Li5SnAs3 (space group C2/c) | r²SCAN | imaginary part of the interband dielectric function at 0.5 eV 13 | imaginary part of the interband dielectric function at 0.75 eV 9.5 | imaginary part of the interband dielectric function at 1 eV 7.4 | imaginary part of the interband dielectric function at 1.25 eV 6.6 | imaginary part of the interband dielectric function at 1.5 eV 6.0 | imaginary part of the interband dielectric function at 2 eV 6.0
HfPdAs2 (space group P4/nmm) | r²SCAN | imaginary part of the interband dielectric function at 3 eV 17 | imaginary part of the interband dielectric function at 5 eV 8.0